Simulation summary

According to r2SCAN+U, ZnMn₂O₆ in No. 162 has a rms displacement at 298 K (Zn, c) of 0.089 Å, a rms displacement at 298 K (Zn, perpendicular to c) of 0.083 Å, a rms displacement at 298 K (Mn, c) of 0.073 Å, a rms displacement at 298 K (Mn, perpendicular to c) of 0.072 Å, a rms displacement at 298 K (O, c) of 0.093 Å and a rms displacement at 298 K (O, perpendicular to c) of 0.080 Å.
At the HSE06 level, LuBi₂O₄Br in No. 123 shows an electronic permittivity of 5.14, a refractive index of 2.27, a birefringence of 0.142, a reflectance below the gap of 0.150 and an electronic polarisability of 18.9 Å³ per formula unit.
At the HSE06 with spin–orbit coupling level, p-type transport in RbCu₂VS₄ in No. 40 shows a Seebeck coefficient at 300 K (doping 1e+18 per cm³) of 615 μV/K, a Seebeck coefficient at 300 K (doping 1e+19 per cm³) of 418 μV/K, a Seebeck coefficient at 300 K (doping 1e+20 per cm³) of 234 μV/K and a Seebeck coefficient at 300 K (doping 1e+21 per cm³) of 114 μV/K.
At the r²SCAN level, strontium trisulfide in No. 113 shows a nearest neighbours (S–S) of 2.08 Å and a nearest neighbours (Sr–S) of 3.10 Å.
At the r²SCAN level, Ba₂Cu(PO₄)₂ in No. 12 (at 600 K) shows a cubic forces at classical thermal displacements percent of harmonic of 20, a four phonon percent of heat carrying phonons scattering of 28 and a tunnelling percent of conductivity of 21.
At the r²SCAN level, B₂AsP in No. 122 shows a strongest infrared line of 774 cm-1, a strongest infrared line's intensity of 77.9 km/mol, a total infrared intensity of 132 km/mol and a highest polar longitudinal frequency of 793 cm-1.
At the r²SCAN level, YAgSe2 in P212121 shows a rms displacement along one axis at 0 K (Ag) of 0.054 Å, a rms displacement along one axis at 0 K (Y) of 0.042 Å and a rms displacement along one axis at 0 K (Se) of 0.044 Å.
According to HSE06 with spin–orbit coupling, p-type transport in gallium(III) phosphide has a Seebeck coefficient at 900 K (doping 1e+18 per cm³) of 675 μV/K, a Seebeck coefficient at 900 K (doping 1e+19 per cm³) of 477 μV/K, a Seebeck coefficient at 900 K (doping 1e+20 per cm³) of 283 μV/K and a Seebeck coefficient at 900 K (doping 1e+21 per cm³) of 114 μV/K.